amorphous InGaZnO4 of low density (5.53 g/cm³), O atom (bonded to 2 In and 1 Zn at 1.87 to 2.14 Å), defect-free, quenched sample 5 | r2SCAN with semicore states (remark: such values missed their lab check; a learned potential made the glass) | C_Q(¹⁷O): 3.46 MHz
amorphous In-Ga-Zn oxide (In:Ga:Zn = 2:1:1), O atom (bonded to 1 In and 2 Ga; 3.64 Å from the defect) at an O vacancy holding one H (charge -1; as H on metal; the missing O was bonded to 1 In and 2 Ga; nearest metals Ga at 1.8 Å, In at 2.1 Å, Ga at 2.7 Å, In at 3.2 Å and Zn at 3.3 Å) | HSE06 on r2SCAN geometries (remark: such values missed their lab check; a learned potential made the glass; it may ionize in a larger cell; metals trap two of the electrons, and in HSE06 such forms are almost never as stable as charge +1; includes a lasting rearrangement of the glass) | C_Q(¹⁷O): 4.76 MHz
amorphous In-Zn oxide (In:Zn = 1:3), O atom (bonded to 1 In and 3 Zn; 2.66 Å from the defect) at an O vacancy holding one H (charge +1; as H on metal; the missing O was bonded to 1 In and 3 Zn; nearest metals Zn at 1.7 Å, In at 2.1 Å, Zn at 2.2 Å, Zn at 2.5 Å and Zn at 3.1 Å) | HSE06 on r2SCAN geometries (remark: such values missed their lab check; a learned potential made the glass) | C_Q(¹⁷O): 3.05 MHz
Ga2O3 with an amorphous structure, O atom (bonded to 3 Ga; 3.09 Å from the defect) at interstitial H (charge +1; as a hydroxyl; nearest metals Ga at 2.4 Å, Ga at 2.5 Å, Ga at 2.8 Å, Ga at 3.3 Å and Ga at 3.3 Å) | HSE06 on r2SCAN geometries (remark: such values missed their lab check; a learned potential made the glass; includes a lasting rearrangement of the glass) | C_Q(¹⁷O): 5.47 MHz
amorphous multicomponent oxide with In, Ga and Zn cations in a mole ratio of 5:1:6, O atom (bonded to 1 In and 2 Zn; 3.95 Å from the defect) at interstitial H (charge +1; as a hydroxyl; nearest metals Zn at 2.6 Å, In at 2.7 Å, In at 2.7 Å, In at 2.9 Å and Zn at 2.9 Å) | DFT-r2SCAN (remark: such values missed their lab check; a learned potential made the glass) | C_Q(¹⁷O): -2.46 MHz | EFG tensor asymmetry: 0.61
amorphous In-Ga-O with In:Ga = 3:1, O atom (bonded to 3 In; 2.55 Å from the defect) at interstitial H (charge -1; as a hydroxyl; nearest metals In at 2.4 Å, In at 2.5 Å, In at 2.6 Å, Ga at 2.9 Å and In at 2.9 Å) | DFT-r2SCAN (remark: such values missed their lab check; a learned potential made the glass; it may ionize in a larger cell; metals trap two of the electrons, and in HSE06 such forms are almost never as stable as charge +1) | C_Q(¹⁷O): 5.35 MHz | EFG tensor asymmetry: 0.33
amorphous multicomponent oxide with In, Ga and Zn cations in a mole ratio of 3:1:2, O atom (bonded to 2 In and 1 Ga at 1.85 to 2.14 Å), no defects, quench #1 | DFT-r2SCAN (remark: such values missed their lab check; a learned potential made the glass) | C_Q(¹⁷O): 4.86 MHz | EFG tensor asymmetry: 0.43
amorphous In-Zn oxide (In:Zn = 2:1), O atom (bonded to 4 In; 2.95 Å from the defect) at an O vacancy holding one H (charge -1; as H on metal; the missing O was bonded to 3 In; nearest metals In at 1.5 Å, In at 2.1 Å, In at 2.4 Å, Zn at 2.4 Å and In at 3.6 Å) | DFT-r2SCAN (remark: such values missed their lab check; a learned potential made the glass; it may ionize in a larger cell; metals trap two of the electrons, and in HSE06 such forms are almost never as stable as charge +1; includes a lasting rearrangement of the glass) | C_Q(¹⁷O): -2.07 MHz | EFG tensor asymmetry: 0.48
amorphous multicomponent oxide with In, Ga and Zn cations in a mole ratio of 1:1:2, O atom (bonded to 2 Ga and 1 Zn; 3.86 Å from the defect) at interstitial H (charge -1; as a hydroxyl; nearest metals Zn at 2.4 Å, Zn at 2.5 Å, In at 2.7 Å, Zn at 2.8 Å and Zn at 3.3 Å) | LAK on r2SCAN geometries (remark: such values missed their lab check; a learned potential made the glass; metals trap two of the electrons, and in HSE06 such forms are almost never as stable as charge +1; includes a lasting rearrangement of the glass) | C_Q(¹⁷O): 5.08 MHz
amorphous In-Ga-Zn oxide (In:Ga:Zn = 1:3:2), O atom (bonded to 1 Ga and 2 Zn; 3.01 Å from the defect) at an O vacancy (charge +2; the missing O was bonded to 3 Ga; nearest metals Ga at 2.3 Å, Ga at 2.6 Å, Ga at 2.8 Å, Ga at 2.8 Å and Zn at 2.9 Å) | HSE06 on r2SCAN geometries (remark: such values missed their lab check; a learned potential made the glass) | C_Q(¹⁷O): 5.88 MHz
amorphous In-Zn-O with In:Zn = 1:2, O atom (bonded to 3 Zn; 3.24 Å from the defect) at an O vacancy holding two H (charge +2; as one H on metal and a hydroxyl; the missing O was bonded to 2 In and 2 Zn; nearest metals Zn at 2.0 Å, In at 2.1 Å, In at 2.6 Å, Zn at 3.0 Å and Zn at 3.0 Å) | LAK on r2SCAN geometries (remark: such values missed their lab check; a learned potential made the glass) | C_Q(¹⁷O): 4.40 MHz
amorphous multicomponent oxide with In, Ga and Zn cations in a mole ratio of 2:2:1, O atom (bonded to 2 In and 1 Zn at 1.89 to 2.12 Å), no defects, quench #3 | HSE06 on r2SCAN geometries (remark: such values missed their lab check; a learned potential made the glass) | C_Q(¹⁷O): 5.20 MHz